Calculated properties

Task: estimate the r2SCAN result for Li4PtSiO6 (No. 5).
Answer: ΔH_f -2.08 eV/atom

Task: estimate the r2SCAN result for the Ca-Ni-Pd compound CaNi2Pd (No. 166).
Answer: average Ca Bader charge 1.33 e, average Ni Bader charge -0.32 e and average Pd Bader charge -0.70 e

Q: What does r2SCAN+rVV10 give for Sr2SnSe4 (strontium tin selenide) (No. 14)?
A: The per-atom electron population of the occupied Sn(5s) states is 1.2, the band center ε_5s − E_VBM of occupied Sn states is -8.15 eV, the per-atom electron population of the occupied Sn(5p) states is 2.2, the per-atom electron population of the occupied Se(4p) states is 4.9 and the band center ε_4p − E_VBM of occupied Se states is -2.03 eV.

Q: What does r2SCAN give for V5S4 (vanadium sulfide) (No. 87)?
A: The CIE L* is 75, the CIELAB red-green coordinate a* is 1, the CIELAB b* (+ yellow, − blue) is 1 and the CIELAB chroma is 2.

Task: estimate the r2SCAN result for CsAgH2 (cesium silver hydride) (No. 122).
Answer: V_zz(Cs) 0.013 ×10²¹ V/m², cesium electric field gradient (EFG) asymmetry parameter 0.00, Cs NQCC (absolute value) 0.0011 MHz, highest pure quadrupole resonance frequency of cesium 0.0002 MHz, V_zz(Ag) 0.099 ×10²¹ V/m² and silver electric field gradient (EFG) asymmetry parameter 0.00

Q: What does r2SCAN give for Rb4AuICl2 (No. 10)?
A: The non-SOC r2SCAN band gap is 3.61 eV.

Task: estimate the r2SCAN result for Nb2Ru5B2Sb (No. 127).
Answer: per-atom electron population of the occupied Sb(5s) states 1.3, DOS-weighted average of E − E_F over occupied Sb 5s states -11.58 eV, per-atom electron population of the occupied Sb(5p) states 3.1 and DOS-weighted average of E − E_F over occupied Sb 5p states -5.45 eV

Q: What does r2SCAN give for the Y-Ni-Cu-Ga compound Y2Ni3CuGa4 (No. 115)?
A: The real relative permittivity (n² − k²) at 633 nm is -8.9 and the imaginary permittivity ε″ at 633 nm is 13.

Task: estimate the r2SCAN+U result for TiV3O9 (titanium vanadium oxide) (No. 9).
Answer: K/G 1.43, longitudinal sound velocity 5.30 km/s, speed of sound (transverse waves) 3.19 km/s, v_m 3.53 km/s, θ_D 422 K and κ_min 1.0 W m⁻¹ K⁻¹

Q: What does r2SCAN give for TaNi7P2 (tantalum nickel phosphide) (No. 139) (remark: metallic, and in good metals electrons carry most of the heat)?
A: The K/G is 3.18, the longitudinal sound velocity is 5.77 km/s, the speed of sound (transverse waves) is 2.72 km/s, the v_m is 3.06 km/s, the θ_D is 399 K and the κ_min is 1.2 W m⁻¹ K⁻¹.

Task: estimate the r2SCAN result for BaV2TeO8 (No. 12).
Answer: per-atom electron population of the occupied Ba(5p) states 5.9, band center ε_5p − E_VBM of occupied Ba states -11.67 eV, per-atom electron population of the occupied V(3d) states 3.0, band center ε_3d − E_VBM of occupied V states -4.24 eV, per-atom electron population of the occupied Te(5s) states 1.6 and band center ε_5s − E_VBM of occupied Te states -8.29 eV

Task: estimate the r2SCAN+rVV10 result for Pb4Te2SeS (No. 10).
Answer: m_e* 0.18 mₑ

Task: estimate the r2SCAN result for MgTiPdAu (F-43m).
Answer: Ti 3d PDOS at E_F (states/eV/Ti atom) 1.96, Pd 4d PDOS at E_F (states/eV/Pd atom) 0.30 and Au 5d PDOS at E_F (states/eV/Au atom) 0.15

Q: What does r2SCAN give for Sr2Pt6GeSi (No. 12)?
A: The plasma energy is 3.53 eV, the Fermi-surface rms average of v_F is 6.14 ×10⁵ m/s, the product of resistivity and mean free path is 25.5 ×10⁻¹⁶ Ω m², the minimum unscreened plasma frequency is 3.19 eV, the highest plasma frequency ω_p in any direction is 3.72 eV and the ρλ product along the best axis is 22.1 ×10⁻¹⁶ Ω m².

Q: What does r2SCAN give for TmNi2P2 (thulium nickel phosphide) (No. 139)?
A: The absorptive part ε_2 of the interband dielectric function averaged from 800 to 2500 nm is 26.

Q: What does r2SCAN shifted to the HSE06 gap give for Tl2MnScO6 (thallium manganese scandium oxide) (No. 1)?
A: The static index of refraction (electronic only) is 2.39, the high-frequency dielectric constant is 5.69, the 589 nm refractive index is 2.43, the Δn(λ → ∞) is 0.195, the birefringence at 589 nm is 0.296 and the threshold energy for direct absorption of 1 per micrometer is 1.65 eV.

Q: What does r2SCAN+U+rVV10 give for K2VCl4F2 (No. 12)?
A: The total magnetic moment per atom is 0.00 μ_B/atom.

Task: estimate the r2SCAN result for the Ba-Rh-Pb compound BaRh3Pb6 (No. 63).
Answer: average volume per atom 25.8 Å^3/atom

Q: What does r2SCAN+U+rVV10 give for Cs2ZnMnCl6 (cesium zinc manganese chloride) (No. 225)?
A: The shortest Zn–Cl bond length is 2.48 Å, the shortest Mn–Cl bond length is 2.55 Å and the shortest Cs–Cl bond length is 3.56 Å.

Q: What does r2SCAN+rVV10 give for LaTeCl (P4/nmm)?
A: The electron effective mass in the ab plane is 0.35 mₑ and the c-axis electron effective mass is 0.87 mₑ.

Task: estimate the r2SCAN result for the W-Rh-Zn compound WRh2Zn (No. 123).
Answer: average W Bader charge 0.86 e, average Rh Bader charge -0.61 e and average Zn Bader charge 0.37 e

Task: estimate the r2SCAN result for lanthanum (La) (No. 229).
Answer: average La Bader charge 0.00 e

Q: What does r2SCAN give for CeCoSb2 (P4/nmm)?
A: The unsigned on-site spin magnetic moment (Ce, w/ SOC) is 0.81 Bohr magnetons, the unsigned on-site spin magnetic moment (Co, w/ SOC) is 1.43 Bohr magnetons and the net μ_spin (SOC) is 0.58 μB per formula unit.

Q: What does r2SCAN give for the Y-Ru-Al compound YRuAl11 (No. 12)?
A: The stiffness matrix element C11 is 185 GPa, the stiffness matrix element C12 is 60.0 GPa, the stiffness matrix element C13 is 67.9 GPa, the stiffness matrix element C22 is 198 GPa, the stiffness matrix element C23 is 75.7 GPa and the stiffness matrix element C33 is 143 GPa.

Q: What does r2SCAN give for the Ba-Sr-In compound Ba5Sr4In4 (No. 8)?
A: The total magnetic moment per atom is 0.00 μ_B/atom.

Task: estimate the r2SCAN result for the Ti-Mn-Al compound TiMnAl6 (No. 123).
Answer: unscreened Drude plasma energy 2.65 eV, lowest unscreened intraband plasma energy over electric-field directions 1.27 eV, lowest plasmon excitation energy 16.99 eV, absorptance averaged over the solar spectrum in the opaque limit 43 %, luminous transmittance of a 10 nm thick film 12 % and hyperbolic window width 0.00 eV

Task: estimate the r2SCAN result for leningradite PbCu3V2O8Cl2.
Answer: bulk modulus B_0 92 GPa

Task: estimate the r2SCAN+rVV10 result for Na2PaBr6 (sodium protactinium bromide) (No. 136).
Answer: m_e* (DOS) 21 mₑ, N_C (300 K) 2.4e+21 cm^-3, spacing of the two lowest conduction bands in the spin channel of the CBM 0.00 eV, energy distance to the bottom of the conduction band of opposite spin 0.37 eV, m_h* (DOS) 23 mₑ and N_V (300 K) 2.8e+21 cm^-3

Q: What does r2SCAN give for the W-Ir compound WIr2 (No. 63)?
A: The mean W Bader volume is 12.6 Å³ and the mean Ir Bader volume is 15.7 Å³.

Task: estimate the r2SCAN result for Sc3Ni4Sn2 (P-3m1).
Answer: absorptive part ε_2 of the interband dielectric function averaged from 800 to 2500 nm 32

Task: estimate the r2SCAN result for Sc(HPO4)(H2PO4)·H2O (No. 14).
Answer: shear elastic modulus 21.0 GPa, Young's modulus E 50.5 GPa, ν 0.20, D_calc 2.41 g cm⁻³, bulk modulus (K) 24.4 GPa and A^U 1.4

Q: What does r2SCAN give for calcium tetraboride (CaB4) (No. 127)?
A: The stiffness matrix element C11 is 384 GPa, the stiffness matrix element C12 is 66.2 GPa, the stiffness matrix element C13 is 18.0 GPa, the stiffness matrix element C33 is 370 GPa, the stiffness matrix element C44 is 86.5 GPa and the stiffness matrix element C66 is 120 GPa.